1. an N vacancy near the interface of SiO2 on Si3N4, 0.7 Å into the amorphous Si3N4 from interface 1: r2SCAN (remark: one site in one model; a metastable level in HSE06; the same calculation in HSE06 missed its lab check) transition level above valence band of amorphous Si3N4 (0/-1) 2.20 eV